Calculated properties

monoclinic F5K2Mo (C2/c, No. 15) by r2SCAN+U -> electron effective mass 1.00 m₀
hexagonal C3Ca3IrN3 (P63/m, No. 176), iridium-193 Mössbauer spectra by r²SCAN -> Ir Mössbauer isomer shift with respect to iridium metal 0.70 mm/s
4Ha-tantalum(IV) selenide by r2SCAN+rVV10 -> shear modulus G 28.3 GPa, E-modulus 70.6 GPa, Poisson's ratio σ 0.25, density 8.42 g cm⁻³, hydrostatic bulk modulus 36.0 GPa, universal anisotropy index A^U 4.6; vs measured: density = 8.665 g/cm³ (4Ha); TaSe2 (phase not stated): bulk modulus = 44 GPa
triclinic BaO8TaV2 (P1, No. 1) by r2SCAN+U -> B/G 2.69, longitudinal acoustic velocity 4.43 km/s, shear wave velocity 2.21 km/s, average sound velocity 2.48 km/s, Debye characteristic temperature 291 K, κ_ph,min 0.77 W/mK
Y7SbSe5 (Cmcm) by r2SCAN+rVV10 -> avg. Bader charge (Y) 1.51 e, avg. Bader charge (Sb) -2.26 e, avg. Bader charge (Se) -1.67 e
Ca3IrAg (Fmmm) by r²SCAN -> average volume per atom 26 Å³/atom
triclinic F8Ge2Mo (P-1, No. 2) by r2SCAN+U+rVV10 -> fluorine 2p occupation number per atom 5.5, normalized first moment of the occupied F 2p projected density of states about the VBM -4.44 eV
Na3TaF8 (C2/c) by r²SCAN -> calculated direct gap E_g,dir with spin-orbit coupling included 5.69 eV